Computed values

compound & space group & theory & result \\
\hline
PuPa2K2Se6 & No. 12 & r2SCAN+rVV10 & sizes of spin moments (with spin-orbit coupling, Pa) 1.03 μB; sizes of spin moments (with spin-orbit coupling, Pu) 4.91 μB; net spin moment (with spin-orbit coupling) 7.69 μB per formula unit \\
Pu2NpLi3Te6 & No. 12 & r2SCAN+rVV10 & sizes of spin moments (with spin-orbit coupling, Np) 3.66 μB; sizes of spin moments (with spin-orbit coupling, Pu) 4.80 μB; net spin moment (with spin-orbit coupling) 13.61 μB per formula unit \\
NaPuSeS & R3m & r²SCAN & sizes of spin moments (with spin-orbit coupling, Pu) 4.59 μB; net spin moment (with spin-orbit coupling) 4.85 μB per formula unit \\
RuBiSrO6 & No. 163 & r²SCAN & sizes of spin moments (with spin-orbit coupling, Ru) 1.46 μB \\
UCaNa2S4 & No. 119 & r²SCAN & sizes of spin moments (with spin-orbit coupling, U) 1.82 μB \\
copper(II) tantalate (CuTa2O6) & No. 71 & r²SCAN & sizes of spin moments (with spin-orbit coupling, Cu) 0.66 μB \\
TlMoBr6 & P-1 & r2SCAN+U+rVV10 & sizes of spin moments (with spin-orbit coupling, Mo) 2.21 μB \\
MnAl2Sb2P6O24 & No. 14 & r2SCAN+U & sizes of spin moments (with spin-orbit coupling, Mn) 4.33 μB; net spin moment (with spin-orbit coupling) 5.00 μB per formula unit \\